Compound; Space group; Case; Theory; Remark; Result
MoP; P-6m2; dissolved Li, rich limits set by the pure elements or spontaneous vacancies, ignoring other compounds; RPBE on r²SCAN geometries; "the same calculation in r2SCAN missed its lab check; this route is in doubt"; "equilibrium activation energy Q for diffusion via Mo vacancies in the Mo-rich limit, measured from its lowest-energy site 5.68 eV; equilibrium activation energy for diffusion by the Mo vacancy mechanism, relative to its most stable site (P-rich limit) 4.42 eV"
cubic trimolybdenum silicide; No. 223; Li dissolved, rich limits set by the pure elements or spontaneous vacancies, ignoring other compounds; PBEsol on r²SCAN geometries; the same calculation in r2SCAN missed its lab check; "equilibrium activation energy Q for diffusion via Mo vacancies in the Mo-rich limit, measured from its lowest-energy site 5.06 eV; equilibrium activation energy for diffusion by the Mo vacancy mechanism, relative to its most stable site (Si-rich limit) 4.06 eV"